According to r²SCAN+rVV10, CaPb2S3 in C2/m, no. 12 has a bulk modulus of 61 GPa.
According to r2SCAN, CsPt2Sn3 in P-3m1 has a bulk modulus of 45 GPa.
At the r2SCAN level, Li20Al4H7F25 in R3, no. 146 shows a bulk modulus of 52 GPa.
At the r2SCAN level, Li12Cu5MgAl15Se7S25 in P1, no. 1 shows a bulk modulus of 52 GPa.
At the r2SCAN level, ScTaW2C4 in Pnnm shows a bulk modulus of 323 GPa.
According to LDA, SrZnSi in P63/mmc, no. 194 has a bulk modulus of 61 GPa.
At the r2SCAN level, LaNiZn in P-62m, no. 189 shows a bulk modulus of 74 GPa.
At the r2SCAN level, Sc4MgCu3 in Im-3m, no. 229 shows a bulk modulus of 81 GPa.